compound	case	theory	remark	result
interstitial O near the interface of Al2SiO5 on GaN(0001)	0.0 Å into the amorphous Al2SiO5 from interface 2, the N face, (000-1), of GaN against Al2SiO5, bonded to 1 Al + 3 Ga at charge +2, bonded to 1 Ga + 2 Si at charge -2	HSE06 hybrid DFT	one site in one model; its depth differs with its charge; this method missed its lab check	isotropic N-14 hyperfine coupling of the atom with the most spin (charge state +1) 39.4 MHz
a Ga vacancy with added H near the interface of Al2O3 on GaN(0001)	0.8 Å into the GaN from interface 1, the Ga face, (0001), of GaN against Al2O3	HSE06 hybrid DFT	one site in one model; this method missed its lab check	isotropic N-14 hyperfine coupling of the atom with the most spin (charge state +3) 22.6 MHz
nitrogen on the oxygen site near the interface of a-HfO2 on a-InGaZn4O7	a-InGaZn4O7 side, 4.0 Å from interface 2, local coordination 1 Ga + 2 Zn	HSE06 hybrid DFT	one site in one model; this method missed its lab check	isotropic N-14 hyperfine coupling of the atom with the most spin (charge state +3) 27.2 MHz
an N vacancy with added 2 F near the interface of Si3N4 on the polar faces of GaN	1.4 Å into the amorphous Si3N4 from interface 2, the N face, (000-1), of GaN against Si3N4	HSE06 hybrid DFT	one site in one model; this method missed its lab check	isotropic N-14 hyperfine coupling of the atom with the most spin (charge state 0) 35.6 MHz
gallium vacancy near the heterointerface of pseudomorphic Al0.25Ga0.75N grown on GaN(0001)	d = 1.6 Å from interface 1 into Al0.25Ga0.75N, the Ga face (0001) of GaN against Al0.25Ga0.75N, 4-fold N coordination	HSE06 hybrid DFT	one site in one model; the defect moves or rebonds away from this site; this method missed its lab check	isotropic N-14 hyperfine coupling of the atom with the most spin (charge state +2) 54.7 MHz
O vacancy with added N near the interface of monoclinic HfO2(001) on amorphous SiO2	distance to interface 1 = 2.5 Å, in m-HfO2	HSE06 hybrid DFT	one site in one model; this method missed its lab check	isotropic N-14 hyperfine coupling of the atom with the most spin (charge state 0) 16.8 MHz
interstitial-type N defect near the boundary of a SiO2 layer on Si3N4	1.1 Å from interface 2 on the a-SiO2 side, q = +1: 1 N + 1 Si neighbours, q = -3: 3 Si neighbours	HSE06 hybrid DFT	one site in one model; this method missed its lab check	isotropic N-14 hyperfine coupling of the atom with the most spin (charge state 0) 30.9 MHz
N replacing O, plus added F, near the interface of an amorphous SiO2 layer on amorphous InGaZnO4	3.0 Å into the a-InGaZnO4 from interface 1	HSE06 hybrid DFT	one site in one model; its depth differs with its charge; this method missed its lab check	isotropic N-14 hyperfine coupling of the atom with the most spin (charge state -1) 23.4 MHz
missing O atom with N added, near the boundary of amorphous HfO2 on amorphous Al2O3	0.1 Å into the a-Al2O3 from interface 1	HSE06 hybrid DFT	one site in one model; its depth differs with its charge; this method missed its lab check	isotropic N-14 hyperfine coupling of the atom with the most spin (charge state +2) 29.6 MHz
gallium vacancy near the interface of SiO2 with the two polar faces of Al0.25Ga0.75N	1.2 Å inside Al0.25Ga0.75N from its N-polar (000-1) interface with SiO2 (interface 2), bonded to 4 N	HSE06 hybrid DFT	one site in one model; the defect moves or rebonds away from this site; this method missed its lab check	isotropic N-14 hyperfine coupling of the atom with the most spin (charge state -2) 29.5 MHz
N replacing O, plus added H, near the interface of an amorphous Al2O3 layer on amorphous InGaZnO4	2.7 Å into the a-InGaZnO4 from interface 2	HSE06 hybrid DFT	one site in one model; the passivant doesn't stay bonded at the defect; this method missed its lab check	isotropic N-14 hyperfine coupling of the atom with the most spin (charge state +5) 40.8 MHz
N on O's site with added H near the interface of amorphous Al2O3 on amorphous InGa3Zn2O8	6.3 Å into the amorphous InGa3Zn2O8 from interface 1	HSE06 hybrid DFT	one site in one model; this method missed its lab check	isotropic N-14 hyperfine coupling of the atom with the most spin (charge state +1) 37.3 MHz